Formula, Case, Theory, Remark, Band composition (share of the assigned motion) [%]
"SiO₂(101) (α-cristobalite, 4.9 single silanols/nm²)", "band of the Hf-O stretch of OH bonded to Hf (one mode per cell) at the reacting site after the step Hf-O-H* + Hf(NMe2)4 → Hf-O-Hf(NMe2)3* + HNMe2 (earlier: HfCl4 binds at O-H and loses Cl as HCl, then H2O replaces the grafted group's Cl with OH, releasing HCl (three times)), 1.6 nm² supercell", r2SCAN+rVV10, "the product may have lower forms; less sure, as it couples to atoms that were held", 63